{"compound": "Ti2O3", "space_group": "P-4m2", "system": "wavelength: 633, thickness: 10", "method": "PBEsol, from the optical spectrum", "Drude plasma frequency [eV]": 2.61}
{"compound": "ReNaO4", "space_group": "I4_1/amd", "method": "DFT (r2SCAN)", "enthalpy of formation [eV atom⁻¹]": -1.96, "measured": "ReNaO4 (I41/a): formation enthalpy = -1042 kJ/mol (298.15 K)"}